MnRh₄Zn₃ intermetallic (#47) | r2SCAN | shear modulus: 83 GPa | Young's modulus: 218 GPa
β-LiGaO₂ | HSE06 | energy of formation: -2.11 eV/atom
SnSi₂O₆ (#15) | HSE06 | calculated least direct gap: 5.31 eV
CuPt-ordered Ga₀.₅Al₀.₅As, (10-11)-oriented surface | r2SCAN+rVV10 (remark: may be polar) | surface energy: 1.14 J/m2